Simulation summary

Q: What does RPBE give for the (0001) facet of trigonal iridium zinc boride (Ir28Zn28B) (P3) (remark: on the B side of (0001), O next to B, H to B and Ir)?
A: The RPBE energy barrier for H2O dissociation from the molecularly adsorbed state is 0.30 eV and the transition-state energy ETS for dissociative adsorption of H2O with the RPBE functional is -0.20 eV.